DFT results

When TiNbAl6 (space group C2/m, No. 12) is calculated with DFT (PBEsol), the bulk modulus K is 122 GPa.